DFT results

Si, B–Zn defect pair (B_Si–Zn_Si), charge -1, C3v symmetry, atom: the defect's B, with 3 Si as neighbours by r²SCAN => on-site force constant along the stiffest axis (all other atoms fixed) 15.6 eV/Å², intermediate principal value of the onsite force-constant tensor Φii (all other atoms clamped) 15.5 eV/Å², lowest eigenvalue of the single-atom Hessian (all other atoms frozen) 4.69 eV/Å²
diamond-cubic Ge (Fd-3m), interstitial F next to interstitial H, at the measured lattice, charge 0, C3v symmetry, atom: the defect's F, with 1 Ge as neighbours by r²SCAN (remark: the structure may be metastable in r2SCAN) => on-site force constant along the stiffest axis (all other atoms fixed) 12.2 eV/Å², intermediate principal value of the onsite force-constant tensor Φii (all other atoms clamped) 4.04 eV/Å², lowest eigenvalue of the single-atom Hessian (all other atoms frozen) 4.01 eV/Å²
C (Fd-3m), N–H defect pair (N_C–H_i), charge 0, C3v symmetry, atom: the defect's N, with 1 H and 3 C as neighbours by r²SCAN => on-site force constant along the stiffest axis (all other atoms fixed) 51.6 eV/Å², intermediate principal value of the onsite force-constant tensor Φii (all other atoms clamped) 49.6 eV/Å², lowest eigenvalue of the single-atom Hessian (all other atoms frozen) 36.3 eV/Å²
low quartz (SiO2), N–H defect pair (N_O–H_i), charge +1, C1 symmetry, atom: the defect's H, with 1 N as neighbours by r²SCAN => on-site force constant along the stiffest axis (all other atoms fixed) 38.4 eV/Å², intermediate principal value of the onsite force-constant tensor Φii (all other atoms clamped) 4.62 eV/Å², lowest eigenvalue of the single-atom Hessian (all other atoms frozen) 0.78 eV/Å², harmonic ZPE(H) − ZPE(D) 83 meV
GaN, N antisite on the Ga site (N_Ga), charge 0, C3v symmetry, atom: the defect's N, with 3 N as neighbours by r²SCAN (remark: the structure may be metastable in r2SCAN; further local modes may be missing; may depend on the cell's size and k-points) => on-site force constant along the stiffest axis (all other atoms fixed) 17.5 eV/Å², intermediate principal value of the onsite force-constant tensor Φii (all other atoms clamped) 14.4 eV/Å², lowest eigenvalue of the single-atom Hessian (all other atoms frozen) 14.1 eV/Å²
β-Si3N4 (P63/m), P on Si's site next to Ti on Si's site, charge +1, C1 symmetry, atom: the defect's P, with 4 N as neighbours by r²SCAN => on-site force constant along the stiffest axis (all other atoms fixed) 51.3 eV/Å², intermediate principal value of the onsite force-constant tensor Φii (all other atoms clamped) 46.3 eV/Å², lowest eigenvalue of the single-atom Hessian (all other atoms frozen) 40.1 eV/Å²
A-La2O3, Ge–N defect pair (Ge_La–N_O), charge +2, at a 4-fold site of O, C1 symmetry, atom: the defect's N, with 1 O, 1 Ge and 3 La as neighbours by r²SCAN (remark: further local modes may be missing) => on-site force constant along the stiffest axis (all other atoms fixed) 24.8 eV/Å², intermediate principal value of the onsite force-constant tensor Φii (all other atoms clamped) 15.2 eV/Å², lowest eigenvalue of the single-atom Hessian (all other atoms frozen) 3.96 eV/Å²
monoclinic HfO2, H–H defect pair (H_i–H_i), charge 0, C1 symmetry, atom: one of the defect's two H, with 1 H and 1 Hf as neighbours by r²SCAN => on-site force constant along the stiffest axis (all other atoms fixed) 36.1 eV/Å², intermediate principal value of the onsite force-constant tensor Φii (all other atoms clamped) 3.97 eV/Å², lowest eigenvalue of the single-atom Hessian (all other atoms frozen) 0.82 eV/Å², harmonic ZPE(H) − ZPE(D) 72 meV
wurtzite AlN (P63mc), interstitial C, charge 0, Cs symmetry, atom: the defect's C, with 1 N and 3 Al as neighbours by r²SCAN (remark: the ground state's spin is unsure) => on-site force constant along the stiffest axis (all other atoms fixed) 56.0 eV/Å², intermediate principal value of the onsite force-constant tensor Φii (all other atoms clamped) 23.2 eV/Å², lowest eigenvalue of the single-atom Hessian (all other atoms frozen) 6.39 eV/Å²
MgO, B–F defect pair (B_Mg–F_O), charge +1, Cs symmetry, atom: the defect's F, with 5 Mg as neighbours by r²SCAN => on-site force constant along the stiffest axis (all other atoms fixed) 9.24 eV/Å², intermediate principal value of the onsite force-constant tensor Φii (all other atoms clamped) 5.77 eV/Å², lowest eigenvalue of the single-atom Hessian (all other atoms frozen) 5.62 eV/Å²
InGaZnO4 (P2/m), Al on Ga's site next to interstitial O, Ga and Zn ordered in rows, charge 0, Cs symmetry, atom: the defect's Al, with 5 O as neighbours by r²SCAN => on-site force constant along the stiffest axis (all other atoms fixed) 24.6 eV/Å², intermediate principal value of the onsite force-constant tensor Φii (all other atoms clamped) 22.6 eV/Å², lowest eigenvalue of the single-atom Hessian (all other atoms frozen) 20.9 eV/Å²
GaAs, substitutional Si on the As site (Si_As), charge -1, Td symmetry, atom: the defect's Si, with 4 Ga as neighbours by r²SCAN => on-site force constant along the stiffest axis (all other atoms fixed) 13.0 eV/Å², intermediate principal value of the onsite force-constant tensor Φii (all other atoms clamped) 13.0 eV/Å², lowest eigenvalue of the single-atom Hessian (all other atoms frozen) 13.0 eV/Å²
4H-SiC (P6_3mc), Cl–Si defect pair (Cl_C–Si_C), 4H polytype, charge +3, C1 symmetry, atom: the defect's Si, with 4 Si as neighbours by r²SCAN => on-site force constant along the stiffest axis (all other atoms fixed) 32.0 eV/Å², intermediate principal value of the onsite force-constant tensor Φii (all other atoms clamped) 29.9 eV/Å², lowest eigenvalue of the single-atom Hessian (all other atoms frozen) 22.1 eV/Å²
ordered Hf0.5Zr0.5O2 (Pc), Ta–H defect pair (Ta_Hf–H_i), polar orthorhombic phase, Hf and Zr in alternate (001) planes, charge 0, C1 symmetry, atom: the defect's H, with 1 Ta, 5 O and 1 Zr as neighbours by r²SCAN => on-site force constant along the stiffest axis (all other atoms fixed) 11.6 eV/Å², intermediate principal value of the onsite force-constant tensor Φii (all other atoms clamped) 5.65 eV/Å², lowest eigenvalue of the single-atom Hessian (all other atoms frozen) 5.01 eV/Å², harmonic ZPE(H) − ZPE(D) 75 meV
monoclinic ZrO2 (P2_1/c), N–Nb defect pair (N_O–Nb_Zr), charge 0, at a 4-fold site of O, C1 symmetry, atom: the defect's N, with 1 Nb, 3 Zr and 4 O as neighbours by r²SCAN => on-site force constant along the stiffest axis (all other atoms fixed) 24.1 eV/Å², intermediate principal value of the onsite force-constant tensor Φii (all other atoms clamped) 14.2 eV/Å², lowest eigenvalue of the single-atom Hessian (all other atoms frozen) 11.4 eV/Å²
cubic BN, native N interstitial (N_i), charge -1, D2d symmetry, atom: the defect's N, with 1 N and 2 B as neighbours by r²SCAN => on-site force constant along the stiffest axis (all other atoms fixed) 84.6 eV/Å², intermediate principal value of the onsite force-constant tensor Φii (all other atoms clamped) 70.9 eV/Å², lowest eigenvalue of the single-atom Hessian (all other atoms frozen) 12.9 eV/Å²
ZnO, substitutional F on the O site (F_O), charge +1, C3v symmetry, atom: the defect's F, with 4 Zn as neighbours by r²SCAN => on-site force constant along the stiffest axis (all other atoms fixed) 4.50 eV/Å², intermediate principal value of the onsite force-constant tensor Φii (all other atoms clamped) 4.43 eV/Å², lowest eigenvalue of the single-atom Hessian (all other atoms frozen) 4.15 eV/Å²
ZnSe, vacancy–H defect pair (V_Se–H_i), charge +1, C2v symmetry, atom: the defect's H, with 2 Zn as neighbours by r²SCAN => on-site force constant along the stiffest axis (all other atoms fixed) 4.89 eV/Å², intermediate principal value of the onsite force-constant tensor Φii (all other atoms clamped) 2.17 eV/Å², lowest eigenvalue of the single-atom Hessian (all other atoms frozen) 1.42 eV/Å², harmonic ZPE(H) − ZPE(D) 46 meV
corundum (Al2O3), Ge–N defect pair (Ge_Al–N_O), charge 0, C1 symmetry, atom: the defect's N, with 1 Ge and 3 Al as neighbours by r²SCAN => on-site force constant along the stiffest axis (all other atoms fixed) 40.0 eV/Å², intermediate principal value of the onsite force-constant tensor Φii (all other atoms clamped) 28.5 eV/Å², lowest eigenvalue of the single-atom Hessian (all other atoms frozen) 15.6 eV/Å²
2H-WS2, Cl–N defect pair (Cl_S–N_S), 2H polytype, at the measured lattice, charge 0, C3v symmetry, atom: the defect's N, with 3 W as neighbours by r²SCAN => on-site force constant along the stiffest axis (all other atoms fixed) 19.8 eV/Å², intermediate principal value of the onsite force-constant tensor Φii (all other atoms clamped) 19.4 eV/Å², lowest eigenvalue of the single-atom Hessian (all other atoms frozen) 16.0 eV/Å²